Computed values

MoV3NbTi in R3m, No. 160 by GGA-PBEsol => net spin moment 0.00 Bohr magnetons per atom
Pt3Pb2Sb in Cmcm by r²SCAN+rVV10 => net spin moment 0.00 Bohr magnetons per atom